{"compound": "Fe2W2MoO12", "space_group": "P-1, triclinic", "method": "r2SCAN+U", "volumetric strain ΔV/V_0 due to filling with Li [%]": -3.8, "average open-circuit voltage (OCV) for Li insertion [V]": 2.91, "E_hull of the Li-filled phase (that phase excluded from the hull) [meV atom⁻¹]": 54, "moles of Li atoms taken up per mole of host formula units": 1, "average binding energy of interstitial Li [eV]": 2.91}
{"compound": "Bi2Fe4O9", "space_group": "Pbam, orthorhombic", "method": "r2SCAN+U", "volumetric strain ΔV/V_0 due to filling with Li [%]": 5.9, "average open-circuit voltage (OCV) for Li insertion [V]": 1.58, "E_hull of the Li-filled phase (that phase excluded from the hull) [meV atom⁻¹]": 103, "moles of Li atoms taken up per mole of host formula units": 2, "average binding energy of interstitial Li [eV]": 1.58}